First-principles data

When Pt substituting for Fe (8-fold site) in Fe5Rh4Co [P4/m] (20% Pt) is calculated with PW91, the net spin moment of the cell is 17.21 μB and the largest spin moment on one atom is 2.975 μB.

When the (100) surface of CoNiB2 [Pmn21] (4.5 Å film) is calculated with DFT-PBEsol, the work function is 5.35 eV.

When a sheet of SnGeBi4S8 [C2/m] (2 layers) is calculated with r2SCAN+rVV10, the electron affinity is 5.29 eV.

We ran PET-OMat-S (machine-learned potential) on VTi₂Zr₂N₅(010) surface [Imm2, #44] (6.5 Å thick) and found that its surface energy is 1.05 J/m².

When ScLaTe(100) surface [P4/nmm, #129] (6.7 Å thick) is calculated with DFT-PBE, the surface energy is 0.82 J/m².

When a S-for-Cl substitution (SCl) in HfCs₂Cl₆ [Fm3̄m, #225] (site fraction 1/24) is calculated with DFT-PBE, the substitution energy is 3.10 eV.

We ran PBE+D3(BJ) on ordered In₀.₅Ga₀.₅Se [P6₃mc, #186] and found that its volume is 26.8 Å³ per atom.

When the (100) surface of InGa2Sb3 [Imm2] (8.8 Å film) is calculated with DFT-PBEsol, the calculated smallest direct gap is 0.668 eV.

When B1 LiH(110) surface (4.2 Å thick) is calculated with HSE03, the electron affinity is 1.21 eV.

We ran DFT (r2SCAN) on a Te-for-I substitution (TeI) in vacancy-ordered double perovskite PtCs₂I₆ (x_Te = 16.7%) and found that its net spin moment of the cell is 1 μB and its largest spin moment on one atom is 0.365 μB.

We ran LAK on a Mn-for-Re substitution (MnRe) in AlRe₂ [I4/mmm, #139] (site fraction 1/18) (remark: doubtful: it includes the strain energy of another functional's geometry) and found that its substitution energy is 1.25 eV.

We ran DFT (r2SCAN) on a neutral vacancy on the Si sublattice (VSi) (site 1 of 8) in ordered Si₀.₅Ge₀.₅ [P2₁, #4] (32-atom host supercell, Ge-rich regime) (remark: doubtful) and found that its formation energy is 3.65 eV.

We ran DFT (r2SCAN) on a neutral vacancy on the Si sublattice (VSi) (10-fold site) in PdRuSi₄ [R3̄m, #166] (relative to the pure elements, supercell of 24 atoms) and found that its formation energy is 1.18 eV.

We ran SCAN on InYSi₂O₇ [C2, #5] and found that its hole mass (harmonic mean over directions) is 2.455 m_e.

We ran DFT (LDA) on a neutral Au antisite on the In site (AuIn) (4-fold site) in In₆Au₄Rb [P6̄m2, #187] (relative to the pure elements, supercell of 33 atoms) (remark: doubtful: it includes the strain energy of another functional's geometry) and found that its formation energy is 0.63 eV.

When ordered Hf₀.₅Zr₀.₅Cl₄ [P2, #3] is calculated with DFT-PBE (remark: doubtful: it includes the strain energy of another functional's geometry), the energy of mixing from HfCl4 and ZrCl4 in the P2/c structure is -0.210 meV/atom.